First-principles data

HSE06 + transition-state theory with a kT/h prefactor gives a regular Al–O bond near the Al2O3/Si(001) interface (1.8 Å into the amorphous Al2O3 from interface 1, the upper (001) face of Si against Al2O3, total charge 0, reaction: Al-O + H2 → Al-H + H-O) (remark: one path at one site in one model; not checked against measurements) a log10 of the zero-point-corrected forward rate per second (at 125 °C) of -5.3, a log10 of the zero-point-corrected forward rate per second (at 400 °C) of 2.4, a log10 of the zero-point-corrected reverse rate per second (at 125 °C) of 7.0 and a log10 of the zero-point-corrected reverse rate per second (at 400 °C) of 9.6. r2SCAN+rVV10 + transition-state theory with a kT/h prefactor predicts that V_O near the SiO2/4H-SiC interface, polar (0001) and (000-1) faces (5.6 Å into the amorphous SiO2 from interface 2, the C face, (000-1), of 4H-SiC against SiO2, total charge 0, reaction: Si-Si + H2 → Si-H + H-Si) (remark: one path at one site in one model; not checked against measurements) has a log10 of the zero-point-corrected forward rate per second (at 125 °C) of -19.0, a log10 of the zero-point-corrected forward rate per second (at 400 °C) of -5.7, a log10 of the zero-point-corrected reverse rate per second (at 125 °C) of -22.4 and a log10 of the zero-point-corrected reverse rate per second (at 400 °C) of -7.7.